DFT results

[DFT (r2SCAN)] cubic CoAl (cobalt monoaluminide) [#221], in tension along [211], other stresses relaxed (remark: run without spin, though a magnetic state lies lower at the highest stress): transverse strain perpendicular to the loading direction and to [01-1] at 1% tensile strain = -0.2 %, transverse strain perpendicular to the loading direction and to [01-1] at 2.5% tensile strain = -0.3 %, transverse strain perpendicular to the loading direction and to [01-1] at 5% tensile strain = -0.6 %, transverse strain perpendicular to the loading direction and to [01-1] at 7.5% tensile strain = -0.8 %, transverse strain perpendicular to the loading direction and to [01-1] at 10% tensile strain = -0.9 %, transverse strain perpendicular to the loading direction and to [01-1] at 12.5% tensile strain = -1.0 %